DFT results

r²SCAN predicts that orthorhombic Ba3Pt4Sn4 (Immm) has a reflectance (450 nm) of 35 %, a reflectance (550 nm) of 55 %, a reflectance (633 nm) of 60 % and a reflectance (650 nm) of 61 %.